DFT results

FeMnCo2 (space group No. 123)
functional: RPA@PBEsol
remark: doubtful: it includes the strain energy of another functional's geometry
energy relative to the composition-weighted average of CoFe and CoMn in their Pm-3m forms: -34.41 meV/atom